HSE06 (relaxed in HSE06) predicts that F occupying the oxygen site in amorphous 1:2:1 In-Ga-Zn oxide (mean over sites) (remark: a learned potential made the glass; not checked against measurements; some of its traps are shallow in r2SCAN, and may ionise in a larger cell) has a (+/−) charge transition level below the CBM of -0.49 eV.
r2SCAN ΔSCF on r2SCAN+rVV10 geometries predicts that a C atom (bonded to 3 H and Al, and to Al of the surface; one of 3 alike) of intact adsorbed AlMe3 on bare α-Al2O3(0001) (coverage 0.73 per nm²) (remark: not checked against measurements; at best metastable, as a reacted form is lower) has a C 1s core-electron binding energy shift (ΔCEBE) relative to C attached to 3 H and Al in an isolated Al(CH3)3 molecule of 0.13 eV, a ΔBE_initial(C 1s) vs. C bonded to 3 H and Al in AlMe3(g) of 1.17 eV and a final-state (screening) part of the C 1s shift (relative to C bonded to 3 H and Al in gaseous AlMe3) of -1.04 eV.